Task: estimate the HSE06 result for monoclinic TaO(PO₄) (No. 15).
Answer: calculated bandgap energy 5.26 eV

Q: What does RPBE give for cubic PdAsP(100) (No. 198)?
A: The ΔE_S (RPBE) is -0.24 eV.